Computed values

[r²SCAN+SOC] Mo3WN4 (space group P63mc): volume = 10.1 Å³ per atom
[PET-OMat-S (machine-learned potential)] beta-Si3N4 (space group P63/m), +1.5% biaxial strain in the (0001) plane: energy relative to the unstrained cell = 7.711 meV/atom, mean in-plane stress, positive in tension = 7.639 GPa
[PBEsol] Hf2SrBaO6 (space group P4/mmm), +1.5% biaxial strain in the (110) plane: energy relative to the unstrained cell = 6.248 meV/atom, mean in-plane stress, positive in tension = 4.855 GPa
[PBEsol] VZrSe4 (space group P4/mmm): volume = 21.1 Å³ per atom
[GFN1-xTB (tight binding)] Bi2TeSe (space group P3m1), +2% biaxial strain in the (0001) plane, other dimensions held: energy relative to the unstrained cell = 8.978 meV/atom, mean in-plane stress, positive in tension = 2.304 GPa
[PBEsol] α-quartz-type GaAsO4 (space group P3121), -1.6% uniaxial strain along [11-20] (remark: doubtful): hole mass (harmonic mean over directions) = 5.518 m_e
[PBE] RhMo (space group R-3m): volume = 14.9 Å³ per atom
[EAM (force field)] L10 AgAu, +3% uniaxial strain along [100], other dimensions held (remark: without LO-TO splitting): highest zone-center phonon frequency = 146 cm⁻¹